DFT results

compound & symmetry & case & functional & density of electronic states g(E) within roughly 0.4 eV on either side of the Fermi level [states/eV per atom] \\
\hline
Co2Ga3 & P-3m1 & neutral Ga-on-Co antisite, 30-atom cell & r²SCAN+SOC & 0.658 \\